## VIr3 (space group Pm-3m), Pt substituting for V, 1 in 8
r²SCAN+rVV10 results
density of states within about 0.4 eV of the Fermi level: 0.665 states/eV per atom

## Ga2Al3N3P2 (space group R3m), Ge substituting for Al (next to 1 N), 1 in 12
GGA-PBEsol results
density of states within about 0.4 eV of the Fermi level: 0.118 states/eV per atom

## MnCo2Al (space group P4/mmm), cadmium-for-aluminum substitution, sublattice concentration 1/8
r²SCAN results
substitution energy: 3.1 eV

## Ni3CuAl2 (space group P4/mmm), (110) face, 8.2 Å thick layer
GGA-PBEsol results
surface energy: 1.8 J/m²

## Sc3Ir2In3 (space group P-62m), neutral scandium on the iridium site, 24-atom simulation cell, with respect to the elemental phases
MS-PBEl results
remark: doubtful: it includes the strain energy of another functional's geometry
defect formation energy: 2.1 eV

## BaNi2Si (space group P63/mmc), neutral Si vacancy, 32-atom cell, from the pure elements
PET-OMat-S (machine-learned potential) results
defect formation energy: 3.3 eV

## Sr3HfV2O9 (space group P-3m1), bismuth-for-vanadium substitution, sublattice concentration 1/4
DFT-LDA results
remark: doubtful: it includes the strain energy of another functional's geometry
substitution energy: 5.8 eV

## Fe2Co8Ni5Pd (space group Cm)
r²SCAN results
mean distance from Pd to its 12 nearest neighbours: 2.532 Å
mean distance from Ni to its 12 nearest neighbours: 2.508 Å

## ordered Cd0.5Zn0.5Te (space group P-4m2), neutral oxygen interstitial, 32-atom simulation cell, with respect to the elemental phases
mBEEF results
remark: doubtful: it includes the strain energy of another functional's geometry
defect formation energy: -0.7 eV

## Zr4ZnGaC2 (space group P-6m2), tantalum-for-zirconium substitution (site 1 of 2), sublattice concentration 1/16
HSE results
substitution energy: 0.1 eV

## CuIn2AsSe2 (space group I-4m2)
r²SCAN results
lattice constant a: 4.208 Å
lattice constant c: 17.55 Å

## PtNi5 (space group P-3m1)
GGA-PBEsol results
calculated band gap: 0.0 eV